Formula; Symmetry; System; Theory; Remark; Result
bare monoclinic HfO2(001); -; ordered monolayer of the thiol C4H10S (R-SH → RS* + H*, R = butyl, H* on a surface anion); rev-vdW-DF2; "not checked against measurements; a small difference, which magnifies errors"; ΔE per added molecule (2.53 → 3.79 molecules/nm², ΔE < 0 favorable) -1.6 eV
beta-Ga₂O₃; C2/m; Cr on the Ga site (CrGa), Wyckoff position 4i, 6-fold coordinated by O, average bond length 2.00 Å; DD-RSH-CAM; this method missed its lab check; lowest stable net charge 0.00 e
MoO2Cl2 adsorbed on bare Ge(100), with buckled dimers (p(2×2)); -; coverage 0.78 per nm², intact; r2SCAN+rVV10; -; "total Bader charge summed over the adsorbate atoms, net of nuclear charge -0.64 e; E_vac(after adsorption) − E_vac(before adsorption) 0.42 eV"
Σ7 (41-50)[0001] symmetric tilt grain boundary in hcp Hf; -; -; r2SCAN; "not checked against measurements; a lower structure may exist; may depend on the cell's size; the boundary is a wide layer"; work of separation from the relaxed surface energies of the pristine crystal 3.50 J m⁻²